Q: What does ωB97M-V//r²SCAN+rVV10 give for the reaction N-H* + SiCl4 → N-SiCl3* + HCl (first ligand exchange) on AlN(10-10), with one NH2 on each top Al and one H on each top N (0.93 nm² cell) (remark: not checked against measurements)?
A: The adsorption energy before reaction (negative if bound) is -1.08 eV, the reaction energy (from the separated reactants to the separated products) is -0.25 eV, the reaction energy (from the separated reactants to the adsorbed products, before desorption) is -0.68 eV and the desorption energy of the gaseous product is 0.43 eV.

Q: What does rev-vdW-DF2 give for an ordered monolayer of the carboxylic acid C7H5F9O2 (R-COOH → RCOO* + H*, R = 1H,1H,2H,2H-perfluorohexyl, H* on a surface anion) on pristine (10-10) face of GaN (2.03 × 10¹⁴ molecules/cm², 1 per cell)?
A: The number of gauche bonds in the tails is 0 per cell, the mean number of bonds to the surface is 2 per molecule and the mean bond length from the molecule's O to the surface's Ga is 2.00 Å.

Q: What does r2SCAN give for Si-site Sn adjacent to Si-site Ge in alpha-quartz silica (spin magnetic moments of 1 and 0 μB in charge states -1 and -2, respectively) (remark: the same atoms are lower as another defect; such values missed their lab check)?
A: The relaxation energy (charge -1, from the geometry of charge -2) is 1.43 eV, the Huang Rhys factor (charge -1, from the geometry of charge -2) is 42, the effective phonon energy (charge -1, along the -1/-2 configuration coordinate) is 28 meV, the relaxation energy (charge -2, from the geometry of charge -1) is 1.37 eV, the Huang Rhys factor (charge -2, from the geometry of charge -1) is 39 and the effective phonon energy (charge -2, along the -1/-2 configuration coordinate) is 28 meV.

Task: estimate the rev-vdW-DF2 on r²SCAN+rVV10 geometries result for single Pb atom on freestanding 1T-HfSe2 monolayer with two Se vacancies at nearest sites on opposite faces (remark: the same calculation in r2SCAN+rVV10 missed its lab check; may not be converged; the empty opening is metastable).
Answer: energy relative to the free atom (at the transition state for passing through) -2.31 eV and energy relative to an adatom on the pristine sheet (at the transition state for passing through) -0.13 eV